Computed values

Sr₃RhN₃ (P6₃/m, #176) was studied in TM, where its density of states N(E) averaged over approximately EF ± 0.4 eV equals 0.625 states/eV per atom.
Within rMS-RPBEl, the Ta_V defect in BaRuV₂O₈ (P3̄m1, #164) (1 in 6) is found to have a density of states N(E) averaged over approximately EF ± 0.4 eV of 0.211 states/eV per atom, a spin polarization P close to the Fermi level of -90.41 %, a net spin magnetic moment per cell of 6 μ_B and a largest on-site spin moment of 1.391 μ_B.
Nb substituting for Hf in HfZrSn (P31m) (1 in 9) was studied in r2SCAN+D3(BJ)+SOC, where its density of states N(E) averaged over approximately EF ± 0.4 eV equals 0.513 states/eV per atom.
Within GGA-PBEsol, Sc₃PtGa₂Al₃ (P6̄2m, #189) is found to have a density of states N(E) averaged over approximately EF ± 0.4 eV of 0.292 states/eV per atom.
Within SCAN+rVV10, MgCuP (P6₃/mmc, #194) is found to have a density of states N(E) averaged over approximately EF ± 0.4 eV of 0.095 states/eV per atom.
The Cd_Au defect in Y₂AuZn (P4/mmm, #123) (1 in 8) was studied in r2SCAN+SOC, where its density of states N(E) averaged over approximately EF ± 0.4 eV equals 0.629 states/eV per atom.
The Ni_Pt defect (11-fold site) in Pt₂Si (P6̄2m, #189) (16.7% Ni) was studied in GGA-PBEsol, where its density of states N(E) averaged over approximately EF ± 0.4 eV equals 0.285 states/eV per atom.
The B_Ge defect (site 10 of 12) in ordered Sn₀.₂₅Ge₀.₇₅ (Cm, #8) (1 in 36) was studied in HSE, where its density of states N(E) averaged over approximately EF ± 0.4 eV equals 0.087 states/eV per atom.